DFT (PBEsol) predicts that a HfTi₂N₃(101̄0) slab (space group P3̄m1) (slab thickness = 7.9 Å) has a surface energy per unit area of 2.93 J/m^2.
r2SCAN meta-GGA predicts that a Ti₂SiGe(100) slab (space group C2/m) (slab thickness = 6.5 Å) (remark: doubtful: it includes the strain energy of another functional's geometry) has a surface energy per unit area of 1.01 J/m^2.